AgPuTe3Tl (No. 63) was studied in r²SCAN+rVV10, where its per-atom electron population of the occupied Pu(5f) states equals 5.2, its centroid of the occupied Pu 5f PDOS (E_VBM = 0) equals -1.25 eV, its per-atom electron population of the occupied Te(5s) states equals 1.7, its centroid of the occupied Te 5s PDOS (E_VBM = 0) equals -10.45 eV, its per-atom electron population of the occupied Te(5p) states equals 4.3 and its centroid of the occupied Te 5p PDOS (E_VBM = 0) equals -1.84 eV. Within DFT-r2SCAN, Na4EuGe2S6 (C2) is found to have a per-atom electron population of the occupied S(3p) states of 4.9 and a centroid of the occupied S 3p PDOS (E_VBM = 0) of -4.02 eV. GaRh6V5 (No. 71) was studied in DFT-r2SCAN, where its per-atom electron population of the occupied Ga(4p) states equals 2.4 and its E_F-referenced center of mass of the occupied Ga 4p partial DOS equals -3.90 eV. Within DFT-r2SCAN, Cr4CuInS8 (No. 160) is found to have a per-atom electron population of the occupied Cu(3d) states of 9.7, an E_F-referenced center of mass of the occupied Cu 3d partial DOS of -1.91 eV, a per-atom electron population of the occupied In(5s) states of 0.9, an E_F-referenced center of mass of the occupied In 5s partial DOS of -6.84 eV, a per-atom electron population of the occupied In(5p) states of 1.6 and a per-atom electron population of the occupied Cr(3d) states of 4.7. Within DFT-r2SCAN, CsKZnH4 (Cmcm) is found to have a per-atom electron population of the occupied H(1s) states of 1.6 and a centroid of the occupied H 1s PDOS (E_VBM = 0) of -1.27 eV. Within DFT-r2SCAN, N2OTaY (No. 1) is found to have a per-atom electron population of the occupied N(2p) states of 4.2 and a centroid of the occupied N 2p PDOS (E_VBM = 0) of -2.15 eV. Within DFT-r2SCAN, AlO3Y (No. 74) is found to have a per-atom electron population of the occupied Y(4d) states of 1.2, a centroid of the occupied Y 4d PDOS (E_VBM = 0) of -2.62 eV, a per-atom electron population of the occupied Al(3p) states of 0.7, a centroid of the occupied Al 3p PDOS (E_VBM = 0) of -3.86 eV, a per-atom electron population of the occupied O(2p) states of 5.1 and a centroid of the occupied O 2p PDOS (E_VBM = 0) of -2.19 eV. Within DFT-r2SCAN, B2Co3Mg (No. 181) is found to have a per-atom electron population of the occupied Co(3d) states of 7.9, an E_F-referenced center of mass of the occupied Co 3d partial DOS of -2.28 eV, a per-atom electron population of the occupied B(2p) states of 2.8 and an E_F-referenced center of mass of the occupied B 2p partial DOS of -4.47 eV. AgAu4Pt2 (No. 1) was studied in DFT-r2SCAN, where its per-atom electron population of the occupied Pt(5d) states equals 9.2, its E_F-referenced center of mass of the occupied Pt 5d partial DOS equals -2.60 eV, its per-atom electron population of the occupied Ag(4d) states equals 9.8, its E_F-referenced center of mass of the occupied Ag 4d partial DOS equals -4.46 eV, its per-atom electron population of the occupied Au(5d) states equals 9.7 and its E_F-referenced center of mass of the occupied Au 5d partial DOS equals -4.30 eV. Within r²SCAN+rVV10, Br6Cs2InRb3 (No. 12) is found to have a per-atom electron population of the occupied In(5p) states of 0.8, a per-atom electron population of the occupied Br(4p) states of 5.7 and a centroid of the occupied Br 4p PDOS (E_VBM = 0) of -1.48 eV. Co6La12Si (No. 204) was studied in DFT-r2SCAN, where its per-atom electron population of the occupied La(5d) states equals 2.3, its E_F-referenced center of mass of the occupied La 5d partial DOS equals -1.56 eV, its per-atom electron population of the occupied La(4f) states equals 0.2, its E_F-referenced center of mass of the occupied La 4f partial DOS equals -1.20 eV, its per-atom electron population of the occupied Co(3d) states equals 7.9 and its E_F-referenced center of mass of the occupied Co 3d partial DOS equals -1.72 eV. Within DFT-r2SCAN, B2NbNi2Ta (No. 38) is found to have a per-atom electron population of the occupied Ta(5d) states of 4.0, an E_F-referenced center of mass of the occupied Ta 5d partial DOS of -3.52 eV, a per-atom electron population of the occupied Nb(4d) states of 4.2, an E_F-referenced center of mass of the occupied Nb 4d partial DOS of -3.36 eV, a per-atom electron population of the occupied Ni(3d) states of 8.8 and an E_F-referenced center of mass of the occupied Ni 3d partial DOS of -2.03 eV.